Simulation summary

At the rev-vdW-DF2 level, Zn on Sn's site in free-standing monolayer 1T-SnS2 (remark: one charge is never the lowest in HSE06 (negative U); such values missed their lab check) shows an ε(0/−1) − E_v of 1.41 eV, an E_c − ε(0/−1) of 0.07 eV, a vacuum-aligned ε(0/-1) of -5.53 eV, an ε(−1/−2) − E_v of 1.56 eV, an E_c − ε(−1/−2) of -0.08 eV and a vacuum-aligned ε(-1/-2) of -5.39 eV.